Computed values

hydroxylated α-cristobalite SiO2(101) (single silanols, 4.9 OH/nm²), C atom (in C10H29N4Ta; bonded to 3 H and C; one of 3 alike) of reacted Ta(NtBu)(NMe2)3 (turned into C10H29N4Ta (with H2 from the slab, on O)), coverage 0.61 per nm²
functional: r²SCAN on r²SCAN+rVV10 geometries
remark: other products may be lower
Bader atomic charge q(C) in the electronic ground state: -0.02 e
Bader charge of C with the core hole (hole charge included): -1.08 e
ΔN_Bader of the adsorbate (core-hole state minus ground state, overestimates charge transfer): 0.07
initial-state C 1s CLS range over like atoms (max − min): 0.23 eV

adsorbate-free Ru(0001), C atom (in C12H13Ru; bonded to 2 C and Ru, and to Ru of the surface) of reacted (benzene)(1,3-cyclohexadiene)ruthenium (split into C12H13Ru (on Ru) and H (on Ru)), coverage 0.99 per nm²
functional: r²SCAN on r²SCAN+rVV10 geometries
remark: other products may be lower
Bader atomic charge q(C) in the electronic ground state: -0.21 e
Bader charge of C with the core hole (hole charge included): -1.13 e
ΔN_Bader of the adsorbate (core-hole state minus ground state, overestimates charge transfer): 0.90